{"compound": "Zn2(SO4)S", "space_group": "No. 12", "method": "DFT-r2SCAN", "heat of formation [eV per atom]": -1.37}
{"compound": "Rh-Ir-Pt-Cu compound Rh2IrPt4Cu2", "space_group": "No. 71", "method": "DFT-PBEsol", "heat of formation [eV per atom]": -0.02}
{"compound": "ordered LaIn0.5Al0.5H6", "space_group": "No. 148", "method": "DFT-r2SCAN", "heat of formation [eV per atom]": -0.31}
{"compound": "calcium mercury phosphide Ca2HgP2", "space_group": "No. 59", "method": "DFT-HSE06", "heat of formation [eV per atom]": -0.89}
{"compound": "thallium nickel telluride TlNi2Te2", "space_group": "No. 139", "method": "r2SCAN+rVV10", "heat of formation [eV per atom]": -0.18}
{"compound": "vanadium chromium boride VCrB4", "space_group": "No. 160", "method": "DFT-r2SCAN", "heat of formation [eV per atom]": -0.50}
{"compound": "scandium copper silicide ScCuSi", "space_group": "No. 51", "method": "DFT-r2SCAN", "heat of formation [eV per atom]": -0.44}
{"compound": "AlOI", "space_group": "No. 29", "method": "r2SCAN+rVV10", "heat of formation [eV per atom]": -2.12}